Calculated properties

Ni7Fe10O24 (space group C2/m) was studied in DFT-r2SCAN, where its shear modulus equals 60 GPa and its tensile modulus equals 162 GPa.
The (311) facet of Cs₂CuInCl₆ (space group Fm3̄m, no. 225) was studied in DFT-r2SCAN, where its surface energy γ equals 0.18 J/m2.
Al2Te2S (space group C2) was studied in r2SCAN+rVV10, where its volume equals 30.7 Å³/atom.
Within DFT-r2SCAN, Sc4BN5 (space group Cmc21) is found to have an E_form of -1.85 eV/atom.
Within DFT-r2SCAN, FePdAl₂ (space group P4/mmm, no. 123) is found to have a highest magnetic moment on any atom of 1.38 Bohr magnetons, a saturation magnetization of 0.00 T, a magnitude of the spin polarisation P at the Fermi energy of 0.00 % and an energy of the lowest non-ferromagnetic order relative to the ferromagnetic state of -228.8 meV per magnetic atom.
The (210) facet of cubic perovskite barium cobaltite was studied in DFT-r2SCAN (remark: perhaps lowered by a distortion), where its surface energy γ equals 0.58 J/m2.
Mn₂Ga₆P (space group R3̄m, no. 166) was studied in DFT-r2SCAN, where its E_form equals 0.02 eV/atom.
Within G0W0 with the Bethe-Salpeter equation (from r2SCAN), rubidium niobate (space group P4mm, no. 99) is found to have a lowest zero-momentum exciton energy EX (G0W0/BSE) of 3.85 eV and a calculated electron–hole binding energy counted in the optical gap E_opt of 0.60 eV.
Within DFT-r2SCAN, the (103) facet of ThMn₂GaSi (space group I4mm, no. 107) is found to have a surface energy γ of 1.40 J/m2.
The (0001) facet of thallium bismuth telluride (space group R3̄m, no. 166) was studied in DFT-r2SCAN, where its surface energy γ equals 0.19 J/m2.
Within DFT-r2SCAN, Nb₂Mn₄Ga₃C₃ (space group C2/m, no. 12) (remark: the magnetic order is undecided) is found to have a magnetic moment per atom of 0.00 Bohr magnetons per atom.
Within DFT-r2SCAN, Ag2RuF6 (space group P42/mnm) is found to have a calculated band gap Eg of 0.54 eV.
Within r2SCAN+U, CsCo₂O₄ (space group I4̄, no. 82) is found to have an E_form of -1.17 eV/atom.
Rh4AsTe3 (space group Pmm2) was studied in DFT-r2SCAN, where its magnetic moment per atom equals 0.00 Bohr magnetons per atom.
Mg₃Hf₅B₈ (space group P6̄m2, no. 187) was studied in DFT-r2SCAN, where its shear modulus equals 102.7 GPa and its tensile modulus equals 247 GPa.
Within DFT-r2SCAN, LuMnCo (space group Imma, no. 74) is found to have a calculated band gap Eg of 0.00 eV.
BaMn₂N₂ (space group I4/mmm, no. 139) was studied in DFT-r2SCAN, where its energy of the lowest non-ferromagnetic order relative to the ferromagnetic state equals -670 meV per magnetic atom.
SrCuZnF₇ (space group C2/c, no. 15) was studied in DFT-r2SCAN, where its magnetic moment per atom equals 0.00 Bohr magnetons per atom.
Within DFT-r2SCAN, chromium gallium carbide (space group P6₃/mmc, no. 194) is found to have an E_form of -0.09 eV/atom.
The (001) facet of Sr₂Ti₂RuN₅ (space group Immm, no. 71) was studied in DFT-r2SCAN, where its surface energy γ equals 1.01 J/m2.
Within DFT-r2SCAN, MgBe₂O₃ (space group P6₁, no. 169) is found to have a calculated minimum direct band gap of 6.16 eV.
ZrWMoO7 (space group P-1) was studied in r2SCAN+rVV10, where its volume equals 11.9 Å³/atom.
RuV₂O₅ (space group C2, no. 5) was studied in r2SCAN+U, where its volume equals 10.3 Å³/atom.
In2SiSe5 (space group Pc) was studied in r2SCAN+rVV10, where its calculated minimum direct band gap equals 1.28 eV.